RuF5(g) + 5/2 H2O(g) → Ru(s) + 5/4 O2(g) + 5 HF(g)
functional: rev-vdW-DF2
remark: this method missed its lab check, putting depositions too far uphill
electronic reaction energy ΔEr: 1.67 eV
reaction Gibbs energy at 200 °C with all gaseous species at partial pressures of 1 bar: -0.10 eV
reaction Gibbs energy at 300 °C with all gaseous species at partial pressures of 1 bar: -0.43 eV
reaction Gibbs energy at 400 °C with all gaseous species at partial pressures of 1 bar: -0.77 eV

V_O defect in the interface region of a-Al2O3 on a-InGa3Zn2O8, 0.3 Å into the amorphous InGa3Zn2O8 from interface 1, total charge +1, reaction: H in the O vacancy → the vacancy + H on a nearby anion
functional: r2SCAN + transition-state theory with a kT/h prefactor
remark: one path at one site in one model; not checked against measurements
log10 of the ZPE-corrected forward rate constant in s⁻¹ at 125 °C: -7.1
log10 of the ZPE-corrected forward rate constant in s⁻¹ at 400 °C: 1.3
log10 of the ZPE-corrected reverse rate constant in s⁻¹ at 125 °C: -6.9
log10 of the ZPE-corrected reverse rate constant in s⁻¹ at 400 °C: 1.4

Ge(111) with a single hydrogen atom chemisorbed on each first-layer germanium atom, etch step (*Ge)SiHF2 + HF(g) → *GeH + SiHF3(g) (HF breaking the last Si-Ge back bond), simulation box with 1.25 nm² in-plane area
functional: transition-state theory on rev-vdW-DF2//r2SCAN+rVV10
remark: r2SCAN+rVV10 missed its lab check on barriers
common logarithm of the rate in s⁻¹ per empty site for crossing the barrier from the gas at 1 Torr and 25 °C: -13.7
common logarithm of the rate in s⁻¹ per empty site for crossing the barrier from the gas at 1 Torr and 250 °C: -6.7
common logarithm of the rate in s⁻¹ per empty site for crossing the barrier from the gas at 1 Torr and 600 °C: -2.9
log10(k/s⁻¹) for barrier crossing from the adsorbed state at 25 °C: -7.4
log10(k/s⁻¹) for barrier crossing from the adsorbed state at 250 °C: 0.8

a free-standing (001) film of 6 cation layers cut from polar orthorhombic (Pca21) Hf0.5Zr0.5O2, polar axis c, Hf and Zr in alternate planes, with 1 H2O taken up on each face per 26 Å² cell, faces named by its polarization as cut
functional: one-shot HSE06 on r2SCAN+rVV10 orbitals and geometries
remark: the same calculation in r2SCAN+rVV10 missed its lab check; the film left that phase as it relaxed, and what it became depends on the search; rough, as the bare film leaves this phase
binding energy per adsorbed H2O relative to the pristine film (negative for favorable binding): -1.576 eV

Ti(CH3)(NH3)Cl3(ads) → Ti(CH3)(NH2)Cl3(ads) + H(ads) on TiN(100) with mixed N/Ti termination
functional: harmonic transition-state theory on rev-vdW-DF2
remark: this method missed its lab check on barriers
log10 of the forward rate constant in s⁻¹ at 200 °C: -1.0
log10 of the forward rate constant in s⁻¹ at 300 °C: 1.4
log10 of the forward rate constant in s⁻¹ at 400 °C: 3.0
lg(k_rev/s⁻¹) at 300 °C, site-normalised, unit coverages: 4.9

amorphous In-Ga-Zn-O (In:Ga:Zn = 3:1:2), Zn atom (bonded to 4 O; 3.59 Å from the defect) at an O vacancy holding two H (charge 0; as two H on metals; the missing O was bonded to 4 In; nearest metals In at 1.9 Å, In at 2.2 Å, In at 2.4 Å, In at 2.4 Å and Ga at 3.4 Å)
functional: HSE06 on r2SCAN geometries
remark: such values missed their lab check; a learned potential made the glass
⁶⁷Zn quadrupole coupling C_Q (eQV_zz/h): -27.7 MHz

gas-phase negative ion formation via e⁻ + SiBr2I → SiBr2⁻ + I
functional: B2GP-PLYP-D3(BJ)//ωB97X-D3(BJ)
remark: not checked against measurements
thermochemical threshold at 0 K: 0.08 eV

O vacancy with added NH near the interface of amorphous SiO2 on amorphous InGaZnO4, d_int = 1.3 Å (in a-InGaZnO4, from interface #1)
functional: HSE06
remark: one site in one model; the passivant doesn't stay bonded at the defect
total spin magnetization in charge state +4: 2 μB
peak single-atom spin from Hirshfeld population analysis, on N, in the +4 charge state: 1.11 μB

polar orthorhombic (Pca21) Hf0.5Zr0.5O2 with Al on 6.25% of the cation sites and compensating vacancies on 1.56% of the O sites, (111) layer under equibiaxial strain of 0%, one Hf15Zr15Al2O63 special quasi-random cell, domain-wall-free switching with interchange of spacer and polar sublayers
functional: PBEsol
remark: not checked against measurements
reaction energy of polarization switching, E_final − E_initial, without dopant rearrangement: 22.4 meV per formula unit
Psp (half the switching charge along c): 42.7 μC/cm2

wurtzite GaN, Mo-on-Ga substitution (MoGa), total spin moment of 1 μB in the +2 charge state and 2 μB in the +1 charge state
functional: HSE06
remark: such barriers missed their lab check, and real ones can be far lower
classical thermal barrier for electron capture from the 1D configuration-coordinate model, starting charge state +2: 0.75 eV
Eb (Marcus), electron capture, q = +2: 0.69 eV
Marcus-theory energy barrier to hole capture, initial charge +1: 0.16 eV

reaction CNH* → NH* + C* on Ni/Si-terminated NiSi(010) (axes b < a < c)
functional: harmonic transition-state theory on rev-vdW-DF2
remark: this method missed its lab check on barriers
log10 of the forward rate constant in s⁻¹ at 200 °C: 1.8
log10 of the forward rate constant in s⁻¹ at 300 °C: 3.8
log10 of the forward rate constant in s⁻¹ at 400 °C: 5.2
lg(k_rev/s⁻¹) at 300 °C, site-normalised, unit coverages: -3.1

LuNi2Al3 (P6/mmm), r2SCAN-optimized geometry
functional: r2SCAN + Boltzmann transport with a constant mean free path
remark: this method missed its lab check; the mean Hall coefficient's sign depends on the scattering that is assumed
ordinary RH (B ∥ a, B → 0, 295 K): 0.901 ×10⁻¹⁰ m³/C
ordinary Hall coefficient R0 in the low-field limit (T = 295 K, H ∥ c, negative for electrons): -10.2 ×10⁻¹⁰ m³/C
directionally averaged low-field Hall coefficient R0 at T = 295 K: -2.81 ×10⁻¹⁰ m³/C

glassy InGaZnO4, O atom (bonded to 1 In, 1 Ga and 1 Zn; 2.80 Å from the defect) at interstitial H (charge -1; as H on metal; nearest metals Zn at 1.6 Å, Zn at 1.7 Å, Ga at 2.5 Å, Ga at 2.8 Å and In at 3.5 Å)
functional: r²SCAN
remark: not checked against measurements; a learned potential made the glass; usually not the lowest form at this charge; includes a lasting rearrangement of the glass; without the cell's charged background, about 0.2 eV higher per unit of positive charge; with the core hole its sign may differ
initial-state O 1s core-level shift (CLS) from the mean O binding energy in the defect-free film: -0.41 eV
initial-state oxygen 1s core-electron binding energy minus that of the same atom without the defect: -0.11 eV

InSb (F-43m), slip by 1/2[1-10] on (111), in the shuffle set
functional: r²SCAN
remark: not checked against measurements
unstable stacking-fault energy, also relaxed sideways: 671 mJ/m²
fraction of the full slip at which the generalized stacking fault energy peaks, also relaxed laterally: 0.5

pristine Cu(111) compared to a-TiO2 with a surface OH density of 4.1 per nm², initial uptake of tetraisopropoxohafnium with no inhibitor, p_precursor = 10 Pa
functional: transition-state theory on optB88-vdW//r2SCAN+rVV10 (no better than guessing on published processes)
remark: r2SCAN+rVV10 missed its lab check on sticking probabilities; first steps on ideal surfaces, not a film's selectivity; one patch of a glass that a learned potential made; the limits are for a further step that takes 1 s or no time; this approach missed its lab check on selectivity; uptake on Cu(111) may be too high; uptake on TiO2 may be too high
lower limit of the common logarithm of the Cu(111)-to-TiO2 uptake-rate ratio at 250 °C: -1.0
lower limit of the common logarithm of the Cu(111)-to-TiO2 uptake-rate ratio at 350 °C: -2.1
upper limit of the common logarithm of the uptake rate on Cu(111) divided by that on TiO2, 250 °C: 0.0
upper limit of the common logarithm of the uptake rate on Cu(111) divided by that on TiO2, 350 °C: -0.1

amorphous In-Ga-Zn oxide (In:Ga:Zn = 5:1:6), Zn atom (bonded to 4 O; 2.41 Å from the defect) at an O vacancy (charge +2; the missing O was bonded to 1 In, 1 Ga and 1 Zn; nearest metals Zn at 2.4 Å, Ga at 2.7 Å, In at 2.8 Å, Zn at 3.2 Å and Zn at 3.3 Å)
functional: r²SCAN
remark: such values missed their lab check; a learned potential made the glass
⁶⁷Zn quadrupole coupling C_Q (eQV_zz/h): -24.1 MHz
quadrupolar asymmetry: 0.86